Compound, Symmetry, Theory, Result
orthorhombic RbNaAl2(CN2)4, P2_12_12, r2SCANh, computed E_gap 4.5 eV
triclinic KP3, P1, hybrid DFT (HSE06), computed direct gap Eg^dir 2.57 eV; crystallographic density Dx 1.83 g cm⁻³; E_hull (compound itself excluded from the hull) 25 meV/atom